We ran DFT-HSE06 on a V_O–H complex near the o-Hf0.5Zr0.5O2(100)/a-Al2O3 interface (0.7 Å from interface 1 on the amorphous Al2O3 side) (remark: one site in one model; a lower structure may be missing; the passivant doesn't stay bonded at the defect; its depth differs with its charge; not checked against measurements) and found that its binding energy (positive if bound) relative to interstitial H 5.4 Å into the amorphous Al2O3 (Fermi level at the VBM of orthorhombic Hf0.5Zr0.5O2) is -0.55 eV and its binding energy (positive if bound) relative to interstitial H 5.4 Å into the amorphous Al2O3 (Fermi level at mid-gap of orthorhombic Hf0.5Zr0.5O2) is -0.55 eV. When those unreacted O-H bonds that were held in place (4 per cell) around the step O-HfBr3* + NH3 → O-HfBr2(NH2)* + HBr (earlier: HfBr4 binds at O-H and loses Br as HBr) on α-cristobalite SiO2(101) with 4.9 single silanols per nm² (1.6 nm² cell) is calculated with finite-field PBEsol (remark: not checked against measurements; another conformer than in r2SCAN+rVV10; each bond is taken as a local mode), the summed infrared intensity of their stretches (before the step, field normal to the surface) is 197 km/mol.